[r2SCAN+U] triclinic V2Si2O7 [P-1]: energetic preference for ferromagnetism over the lowest-lying alternative ordering = -1 meV per magnetic atom
[r2SCAN meta-GGA] orthorhombic DyThNi4 [Pmmm] (remark: 4f moments left out; the magnetic order is undecided): energetic preference for ferromagnetism over the lowest-lying alternative ordering = -2.3 meV per magnetic atom